First-principles data

compound	space group	system	functional	remark	result
diamond-cubic Ge	Fd-3m, cubic	substitutional W, lowest formation energy configuration for each q	DFT-HSE06	the spin is unsure; a charge isn't stable at this strain	E_f(strained) − E_f(unstrained) for q = -1 at E_F = E_VBM, hydrostatic ΔV/V_0 = +1.5% -29 meV; ΔE_f at +2% biaxial strain in the (001) plane, lowest-energy defect orientation, q = -1, E_F = E_VBM -272 meV; strain-induced shift in formation energy for the lowest-energy defect orientation, uniaxial stress along [110], -1% strain, q = -1, E_F = E_VBM -67 meV; strain-induced shift in formation energy for the lowest-energy defect orientation, uniaxial stress along [110], +1% strain, q = -1, E_F = E_VBM -64 meV
hydroxyl-bearing (111) face of In₂O₃ (bixbyite structure) with 3.4 OH per nm² in bridging sites	-	band of the bend of OH bonded to three In (the lower in wavenumber of 2 such; 3 modes per cell), computational cell 1.8 nm² in area	DFT-PBEsol	not checked against measurements	surface-normal component of the infrared intensity per cell 5.1 km/mol
isolated neutral Ne–Ge atom pair	-	lowest electronic state found, head-on collision, vs. center-of-mass energy	scalar-relativistic PBE0	not checked against measurements	closest-approach distance at 1 eV 1.911 angstrom; closest-approach distance at 3 eV 1.629 angstrom; closest-approach distance at 10 eV 1.337 angstrom; closest-approach distance at 30 eV 1.100 angstrom; closest-approach distance at 100 eV 0.862 angstrom; closest-approach distance at 300 eV 0.644 angstrom
amorphous 4:2:3 indium-gallium-zinc oxide	-	In atom (neighbours O at 2.06, 2.14, 2.20 and 2.21 Å; nearest metal Ga at 2.97 Å; 1.89 Å from the defect) with the most spin in its sphere at an O vacancy (charge +1; the missing O was bonded to 1 In and 2 Ga; nearest metals Ga at 1.8 Å, In at 1.9 Å, Ga at 2.9 Å, In at 3.0 Å and Zn at 3.3 Å)	DFT-r2SCAN	a learned potential made the glass; this form is never the stable one in HSE06	site-projected s spin magnetisation (PAW sphere) 0.091 electrons; spin-up minus spin-down p occupancy of the atom's PAW sphere 0.073 electrons; n_d↑ − n_d↓ in the atom's PAW sphere 0.007 electrons
Cu	Fm-3m	Os on Cu's site at the 1/2⟨110⟩ edge dislocation, Burgers vector 1/2⟨110⟩, line along ⟨112⟩, glide plane (111), one defect per 8.7 Å of line	r²SCAN on PBEsol geometries	this method missed its lab check	binding energy to the dislocation (positive = attractive) 0.05 eV
H-covered Ge0.875Sn0.125(001)-2×1, strained to the lattice of Ge (−1.9%)	-	reaction H* + H* → H2(g) (recombinative desorption) at the two atoms of one dimer (Ge-H and Ge-H), 2.56 nm² cell	transition-state theory on HSE06-D3(BJ)//r²SCAN+rVV10	r2SCAN+rVV10 missed its lab check on barriers; one random arrangement of the alloy	log10 of the rate constant in s⁻¹ at 300 °C -4.1; log10 of the rate constant in s⁻¹ at 400 °C -1.4; log10 of the rate constant in s⁻¹ at 500 °C 0.5
gaseous SiF3(NMe2)	-	name: (dimethylamino)trifluorosilane	ωB97M-V//ωB97X-D3(BJ)	-	energy of the optimised cation relative to the vertically ionised molecule -0.54 eV
monoclinic ZrO₂	-	O vacancy adjacent to substitutional Cl on the O site, charge -2, spin 1/2, on the O site with 4 Zr at a mean 2.21 Å and the O site with 3 Zr at a mean 2.09 Å, about C1 symmetry, nucleus: Zr with 6 O at 2.06 to 2.26 Å, 3.47 Å from the atom with the most spin	DFT-HSE06	-	integrated spin magnetization in the atom's Voronoi volume 0.111 electrons; l = 0 projected spin population in the atom's PAW sphere 0.010 electrons; site-projected net spin of p character (PAW sphere) 0.002 electrons; atomic d spin population ρ_d (PAW sphere) 0.061 electrons